First-principles data

| crystal | space group | functional | result |
|---|---|---|---|
| PdTeI2 | P-1 | r²SCAN+rVV10 | number of electrons in occupied 5p states per I atom 5.2; iodine 5p band centre (filled states only, valence band top at zero) -2.47 eV |
| ordered CoGa0.5Al0.5 | Fm-3m, No. 225 | r²SCAN | number of electrons in occupied 3p states per Al atom 2.3; Al 3p-band center vs. EF (occupied states) -4.75 eV |